Simulation summary

When atomic F on H/Ge(111) with a single H bonded to each top Ge atom (coverage of 0.80 × 10¹⁴ cm⁻²) is calculated with r2SCAN+rVV10 (remark: a self-trapped state could be lower; the gap nearly closes, so it's sensitive to the cell and method; at best metastable, as a reacted form is lower in r2SCAN+rVV10), the closest bonding distance of adsorbate F to surface Ge is 1.85 angstrom.
We ran r2SCAN on r2SCAN+rVV10 geometries on an O atom (in C5MoO5; bonded to C, and to Mo of the surface) of the adsorbed product of the step Mo(CO)6 → Mo(CO)5* + CO* on adsorbate-free Mo(110) (coverage 0.89 × 10¹⁴ cm⁻²) (remark: the product may have lower forms) and found that its net Bader charge of the oxygen atom in the ground state is -1.14 e, its Bader charge on core-ionised O, counting the hole's positive charge is -0.76 e and its extra electrons in the adsorbate's Bader volumes with the core hole relative to the ground state (overestimate of charge transfer) is 0.87.
When an O atom (bonded to 1 In, 2 Ga and 1 Zn; 3.13 Å from the defect) at an O vacancy (charge 0; the missing O was bonded to 3 In and 1 Ga; nearest metals In at 1.8 Å, In at 2.0 Å, In at 2.2 Å, Ga at 2.4 Å and Ga at 3.3 Å) in amorphous InGaZnO4 is calculated with LAK on r2SCAN geometries (remark: such values missed their lab check; a learned potential made the glass), the ¹⁷O quadrupolar coupling constant C_Q is 2.19 MHz.
We ran r²SCAN on an O atom (bonded to 3 Ga; 3.02 Å from the defect) at interstitial H (charge -1; as H on metal; nearest metals Zn at 1.7 Å, Ga at 1.7 Å, Zn at 3.1 Å, Ga at 3.2 Å and Zn at 3.2 Å) in amorphous Ga-Zn-O with Ga:Zn = 5:1 (remark: not checked against measurements; a learned potential made the glass; usually not the lowest form at this charge; includes a lasting rearrangement of the glass; without the cell's charged background, about 0.2 eV higher per unit of positive charge; with the core hole its sign may differ) and found that its O 1s XPS binding energy shift (initial-state approximation) referenced to the mean of all O sites in the defect-free film is 0.24 eV and its O 1s binding energy shift in the initial-state approximation, relative to the same atom without the defect is -0.23 eV.
We ran TASK on O interstitial defect in the vicinity of the orthorhombic HfO2(100)/a-SiO2 interface (1.3 Å into the amorphous SiO2 from interface 1, bonded to 1 O + 1 Si at charge 0, bonded to 1 Hf + 1 Si at charge -2) (remark: one site in one model; the same calculation in HSE06 missed its lab check) and found that its defect charge transition energy (0/-2) above the valence band edge of orthorhombic HfO2 is 1.17 eV.
We ran ωB97M(2) with measured sublimation enthalpies and rev-vdW-DF2's formation energy of the solid on the reaction Co(iPr-dad)2(g) + 2 SiH2Cl2(g) → CoSi2(s) + 2 CH3CH(CH3)NCCHNC(CH3)CH3(g) + 2 H2(g) + 4 HCl(g) (iPr-dad: 1,4-diisopropyl-1,4-diazabutadiene) (remark: the same calculation in ωB97M-V missed its lab check) and found that its reaction enthalpy at 298 K is 5.22 eV.
When the gas-phase reaction Mo(NtBu)2H(StBu) → Mo(NtBu)2 + tBuSH is calculated with transition-state theory on ωB97M(2)//PBE0-D3(BJ) (remark: not checked against measurements; the saddle lies below the separated products; a ground state's spin is unsure; the products need a change of spin), the log10 k_uni (s⁻¹) in the high-pressure limit at 200 °C is -13.6, the log10 k_uni (s⁻¹) in the high-pressure limit at 300 °C is -7.6 and the log10 k_uni (s⁻¹) in the high-pressure limit at 400 °C is -3.5.
We ran scalar-relativistic MP2 on the niobium–rhodium neutral-atom pair in isolation (lowest-energy state found, with respect to the isolated atoms) (remark: not checked against measurements) and found that its interaction energy at a separation of 0.45 Å is 3678.2 eV, its interaction energy at a separation of 0.5 Å is 2666.7 eV, its interaction energy at a separation of 0.6 Å is 1513.4 eV, its interaction energy at a separation of 0.7 Å is 898.8 eV, its interaction energy at a separation of 0.8 Å is 527.9 eV and its interaction energy at a separation of 0.9 Å is 307.3 eV.
We ran r2SCAN + T-matrix and Boltzmann transport on antimony incorporated on the boron sublattice in BN [F-43m] (charge state +1, 1 unpaired electron, free-carrier scattering neglected) (remark: this method missed its lab check on dopants that give free carriers; the defect's scattering is probably a little low; leaves out scattering by the defect's spin or reorientation) and found that its defect concentration for a 10% reduction in lattice thermal conductivity at room temperature is 2.3e+18 per cm³ and its defect concentration for a 50% reduction in lattice thermal conductivity at room temperature is 3.9e+19 per cm³.
When Ca replacing Al at the I_2 fault, (0001) plane, in AlN [P6_3mc] (charge state -1) is calculated with PBEsol on r2SCAN geometries (remark: not checked against measurements), the dopant segregation energy at the site closest to the fault plane, taken from the side of the polar fault with the lower dopant energy, negative values meaning segregation is favored is 0.336 eV and the minimum segregation energy over sites near the planar fault, for the side of the polar fault on which the defect has the lower energy, negative if bound to the fault is 0.203 eV.
When the gas-phase ion-pair formation e⁻ + SnMe3(NC4H8) → SnMe3⁻ + NC4H8⁺ (rearranged) + e⁻ (ligand: pyrrolidino) is calculated with B2GP-PLYP-D3(BJ)//ωB97X-D3(BJ) (remark: not checked against measurements), the thermodynamic threshold energy at 0 K is 6.37 eV.
When the reaction O-H* + Hf(NMe2)4 → O-Hf(NMe2)3* + HNMe2 (Hf(NMe2)4 = tetrakis(dimethylamido)hafnium) at a full inhibitor layer of butyl(dimethylamino)dimethylsilane (bound by SiMe2(nBu)(NMe2) + H* → SiC6H15* + C2H7N; 2.1 per nm²) on amorphous SiO2 with 4.1 OH per nm² (1.45 nm² cell) is calculated with optB88-vdW//r2SCAN+rVV10 (remark: not checked against measurements; from a constrained structure, not a true saddle; one patch of a glass that a learned potential made; the slab has a lower form; the true top may be higher), the E_TS relative to the separated reactants is -0.07 eV and the activation barrier relative to the adsorbed state is 1.10 eV.
We ran r2SCAN+rVV10//rev-vdW-DF2 on Ni(EtCp) adsorbed on Al/Ni-terminated NiAl(110) (remark: the same calculation in rev-vdW-DF2 missed its lab check) and found that its formation energy referenced to solid Ni and gas-phase CH4 and H2 is 6.76 eV.
When Y-doped polar orthorhombic Hf0.5Zr0.5O2 (Pca2₁) with Y on 12.5% of cation sites and charge-compensating vacancies on 3.12% of O sites ((111) film, +2% epitaxial strain, one Hf14Zr14Y4O62 SQS supercell) is calculated with r2SCAN+rVV10 (remark: the polar phase is strongly distorted), the average effective coordination number of O is 3.3 and the mean O bond length is 2.155 angstrom.
When the reaction Si-O + H2O → Si-OH + H-O of one molecule with one Si-O bond in a-SiOCN (11 at.% H, Si40O40N18C10H14 supercell) (for one 1.63 Å bond taken as typical, with O (2-fold coordinated by Si, bond angle 126°) displaced from the attacked Si (coordinated to 2 O, 1 N and 1 C)) is calculated with rev-vdW-DF2 on r2SCAN+rVV10 geometries (remark: the same calculation in r2SCAN+rVV10 missed its lab check on reaction energies; the glass is a bond-switching model; the attacked bond doesn't fully break), the E(product) − E(empty glass) − E(free molecule) is 0.94 eV.
We ran transition-state theory on ωB97M(2)//PBE0-D3(BJ) on the gas-phase reaction PdCp(allyl) + H2 → PdCpH + propene (remark: not checked against measurements; oxidative addition wasn't searched) and found that its decadic logarithm of the rate per molecule (s⁻¹) at T = 200 °C with 100 Pa of the co-reactant is -11.8, its decadic logarithm of the rate per molecule (s⁻¹) at T = 300 °C with 100 Pa of the co-reactant is -8.9 and its decadic logarithm of the rate per molecule (s⁻¹) at T = 400 °C with 100 Pa of the co-reactant is -6.9.